[HSE06-D3(BJ)//r2SCAN+rVV10] a-HfO2 with an OH site density of 6.7 sites/nm², reaction [C3H7O]* + HfCl4 → Cl* + [C3H7O]HfCl3 at a full inhibitor layer of isopropanol (bound by iPrOH + OH* → C3H7O* + H2O; 5.0 per nm²), slab cell with a surface area of 1.19 nm² (remark: not checked against measurements; one patch of a glass that a learned potential made; other bonds change too): reaction energy with the products still adsorbed, referenced to the separated reactants = -0.79 eV, overall energy change of reaction from isolated reactants to isolated products = 0.08 eV
[transition-state theory on rev-vdW-DF2//r2SCAN+rVV10] bare Cu(111), HfCl4 adsorbed on a full inhibitor layer of diethyl disulfide (bound by Et2S2 → 2 C2H5S*; 2.7 per nm²), less one molecule per cell,, 1.48 nm² cell, gas at 10 Pa (remark: not checked against measurements; the inhibitors move aside, over an unknown barrier; the reference layer relaxed to a lower form; with estimated vibrations): log10 of the fractional coverage of physisorbed or chemisorbed intact molecules in equilibrium with the gas at 250 °C, not counting reactions = 0.0
[r2SCAN+rVV10] (2×1) oxygen-covered W(110) surface (½ ML in threefold sites), reaction [C6H6N]* + MoO2Cl2 → Cl* + [C6H6N]MoO2Cl at a full inhibitor layer of aniline (bound by aniline → C6H6N* + ½ H2; 3.5 per nm²), slab cell with a surface area of 1.70 nm² (remark: an unconfirmed saddle): interatomic distance between the reacting molybdenum and nitrogen atoms at the transition state = 2.82 Å, interatomic distance between the reacting molybdenum and chlorine atoms at the transition state = 2.69 Å, interatomic distance between the reacting chlorine and tungsten atoms at the transition state = 2.63 Å, interatomic distance between the reacting nitrogen and tungsten atoms at the transition state = 2.96 Å
[r2SCAN+rVV10] clean TiN (100) facet, H2 adsorbed on a full inhibitor layer of HCOOH (bound by HCOOH → CHO2* + ½ H2; 5.6 per nm²), slab cell with a surface area of 1.78 nm² (remark: this method missed its lab check on layers' densities and losses): molecular adsorption energy (negative if bound) = -0.08 eV
[transition-state theory on optB88-vdW//r2SCAN+rVV10] (0001) face of ruthenium with atomic oxygen adsorbed in one of every four hcp hollows (2×2 periodicity), reaction Hf(MeCp)2Me(OMe) → Hf(MeCp)2Me* + OMe* (Hf(MeCp)2Me(OMe) = methoxo(methyl)bis(methylcyclopentadienyl)hafnium), A = 1.01 nm², P = 10 Pa (remark: r2SCAN+rVV10 missed its lab check on sticking probabilities; a lower path may exist; crowded by its periodic images; with estimated vibrations): base-10 logarithm of the unimolecular rate constant from the adsorbed state in s⁻¹ at 250 °C = 7.4
[transition-state theory on rev-vdW-DF2//r2SCAN+rVV10] a-SiO2 with an OH site density of 4.1 sites/nm², reaction O-H* + NiCp2 → O-Ni(C5H5)* + CpH (NiCp2 = bis(cyclopentadienyl)nickel) at a full inhibitor layer of (dimethylamino)trimethylsilane (bound by SiMe3(NMe2) + H* → SiC3H9* + C2H7N; 2.8 per nm²), A = 1.45 nm², P = 10 Pa (remark: not checked against measurements; one patch of a glass that a learned potential made; the slab has a lower form; with estimated vibrations): Arrhenius activation energy of the reaction from the adsorbed state at 250 °C = 2.81 eV, base-10 logarithm of the unimolecular rate constant from the adsorbed state in s⁻¹ at 250 °C = -14.8, log10(k_rev/s⁻¹) at 250 °C = 5.6, log10 of the reaction probability per surface collision at 250 °C = -27.5